crystal; case; theory; remark; result
OH-terminated amorphous SiO2 (4.1 OH nm⁻²); "reaction [C4H9O3P]H* + Hf(MeCp)2Me(OMe) → [C4H9O3P]Hf(MeCp)2(OMe)* + CH4 (Hf(MeCp)2Me(OMe) = methoxo(methyl)bis(methylcyclopentadienyl)hafnium) at a full inhibitor layer of butylphosphonic acid (bound by BuPO3H2 + OH* → PC4H10O3* + H2O; 3.4 per nm²), 10 Pa gas pressure, 1.45 nm² cell"; transition-state theory on r2SCAN+rVV10; "not checked against measurements; a spectator ligand has slipped on or left its metal; from a constrained structure, not a true saddle; one patch of a glass that a learned potential made; the separated products may be too high; the slab has a lower form; the top may be a constrained point on the way into the layer; with estimated vibrations"; "log10 of the net rate per site in s⁻¹ at 150 °C, ignoring competing reactions -10.9; log10 of the net rate per site in s⁻¹ at 250 °C, ignoring competing reactions -9.6; log10 of the net rate per site in s⁻¹ at 350 °C, ignoring competing reactions -8.6"
clean Ru(0001); "reaction EtSH → SEt* + H* (by S-H scission; EtSH = ethanethiol), 10 Pa gas pressure, 1.01 nm² cell"; transition-state theory on r2SCAN+rVV10; "this method missed its lab check on sticking probabilities; with estimated vibrations"; "log10 of the net rate per site in s⁻¹ at 150 °C, ignoring competing reactions 4.5; log10 of the net rate per site in s⁻¹ at 250 °C, ignoring competing reactions 4.5; log10 of the net rate per site in s⁻¹ at 350 °C, ignoring competing reactions 4.4; log10 of the net rate per site in s⁻¹ at 450 °C, ignoring competing reactions 4.4"
β-Si3N4(0001) with 6.0 OH and 6.0 NH per nm²; reaction O-H* + HfCp2Cl2 → O-Hf(C5H5)2Cl* + HCl (HfCp2Cl2 = dichlorobis(cyclopentadienyl)hafnium), 1.50 nm² cell, gas at 10 Pa; transition-state theory on optB88-vdW//r2SCAN+rVV10; "r2SCAN+rVV10 missed its lab check on sticking probabilities; the saddle may be that of another motion; the slab has a lower form"; "log10 of the net rate per site in s⁻¹ at 150 °C, ignoring competing reactions -0.1; log10 of the net rate per site in s⁻¹ at 250 °C, ignoring competing reactions -0.3; log10 of the net rate per site in s⁻¹ at 350 °C, ignoring competing reactions -0.4; log10 of the net rate per site in s⁻¹ at 450 °C, ignoring competing reactions -0.4"
bare W(110); "reaction MoOCl4 → MoOCl3* + Cl* at a full inhibitor layer of 3-hexyne (bound by hexyne → C6H9* + ½ H2; 3.4 per nm²), 1.48 nm² cell, gas at 10 Pa"; transition-state theory on optB88-vdW//r2SCAN+rVV10; "not checked against measurements; a product has no bond to the surface, and might desorb; each molecule is taken to wait as the bound ion; its electronic state is in doubt; the adsorbed precursor is ionized, so this holds only at about one per cell; the product can fall back, so it assumes a further step that takes 1 s; with estimated vibrations"; "log10 of the net rate per site in s⁻¹ at 250 °C, ignoring competing reactions -3.7; log10 of the net rate per site in s⁻¹ at 400 °C, ignoring competing reactions -4.4; log10 of the net rate per site in s⁻¹ at 550 °C, ignoring competing reactions -6.1"